Calculated properties

BaAgO2 in Cmmm | AM05 | computed VBM–CBM gap 0.00 eV
HgZn₅Se₂Te₄ in #156 | DD-RSH-CAM | computed VBM–CBM gap 1.51 eV
α-Zr in #194 | HISS | computed VBM–CBM gap 0.00 eV; vs measured: band gap = 0 eV (hexagonal, a metal, no gap)
NaH2N in P-421m | rVV10 | computed VBM–CBM gap 2.35 eV